Computed values

Sc6Sb5Te (C2/m) | vdW-DF3-opt1 (remark: doubtful: it includes the strain energy of another functional's geometry) | energy of formation: -1.08 eV per atom
Ga4Al2P4SbAs (Cmmm) | DFT (LDA) (remark: doubtful: it includes the strain energy of another functional's geometry) | energy of formation: -0.06 eV per atom
HfWSi (Pnma), iridium substitutional on tungsten, 1-in-8 replacement | OFR2 | density of states within about 0.4 eV of the Fermi level: 0.476 states/eV per atom
Ta3Zn2N (P4132) | r2SCAN+rVV10 | energy of formation: -0.64 eV per atom
Rb3K2AgSb2 (R-3m) | DFT (PBEsol) | energy of formation: -0.39 eV per atom
Sc3CoZn2 (P4/mmm) | DFT (r2SCAN) | net moment: 0.07 μB per atom
Ge5Te6 (C2/m), neutral hydrogen interstitial defect, cell size N_atoms = 33 | r2SCAN+rVV10 | density of states within about 0.4 eV of the Fermi level: 0.390 states/eV per atom
USbTe (P4/nmm), neutral uranium vacancy, cell size N_atoms = 24 | DFT (PBEsol) (remark: doubtful) | net spin moment of the cell: 15.11 μB
TaCr2 (Fd-3m), Ir substituting for Cr, 1 in 16 | DFT (r2SCAN) | lattice constant a: 6.915 Å | mean distance from the doped site to its 6 nearest neighbours: 2.525 Å | change in volume per atom: 0.926 %
Zr2TiMo3N6 (P312), neutral antisite titanium on the molybdenum sublattice (site 1 of 3), 36 atoms per supercell, pure elements as reference | DFT (r2SCAN) | defect formation energy: -2.52 eV
zinc-blende BeTe, iron substitutional on beryllium, 1-in-16 replacement | DFT (r2SCAN) (remark: doubtful: the run may have ended in a false, metastable or unconverged electronic or spin state) | substitution energy: 1.55 eV
(1 0 0)-oriented NbPd8 surface (I4/mmm), 12.4-Å-thick slab | r2SCAN+D3(BJ)-ATM (remark: doubtful: it includes the strain energy of another functional's geometry) | surface energy: 2.21 J/m²
Li2PtAl (F-43m), neutral antisite lithium on the aluminum sublattice, cell size N_atoms = 64 | DFT (r2SCAN) | mean outward shift of the defect site's first shell of neighbours: 0.015 Å | largest shift of a host atom: 0.136 Å
Ca2AuGe2 (C2/m), titanium substitutional on calcium (11-fold site), 1-in-12 replacement | MACE-MPA-0 (machine-learned potential) | substitution energy: 1.54 eV
Ti3Pt2NiSi3 (Imm2), (010) surface, 12.2 Å film | r2SCAN+rVV10 | surface energy: 2.47 J/m²
Hf4Ni2AsP (P-1) | DFT (r2SCAN) | volume: 16.6 Å³ per atom